crystal & space group & system & theory & result & experiment \\
\hline
BiTe & Fm-3m & +1% isotropic strain within the (110) plane & DFT (LDA) & density of electronic states g(E) within roughly 0.2 eV on either side of the Fermi level 0.763 states/eV per atom; E(ε) − E(0) 0.453 meV atom⁻¹; direction-averaged in-plane stress σip (positive for tension) 0.424 GPa & - \\
bcc Fe & Im-3m & - & DFT-PBE & density of electronic states g(E) within roughly 0.2 eV on either side of the Fermi level 0.962 states/eV per atom; Fermi velocity averaged over the Fermi surface 3.936 10⁵ m/s; spin polarisation of the electronic states near the Fermi level 47.38 %; Voigt–Reuss–Hill shear modulus 84.26 GPa; aggregate Young's modulus Y (VRH) 220.4 GPa; elastic modulus C11 274.8 GPa & shear modulus 80.26 GPa (298 K, 99.9% Fe), Young's modulus 210 GPa (α, 293 K), C11 230 GPa (bcc) \\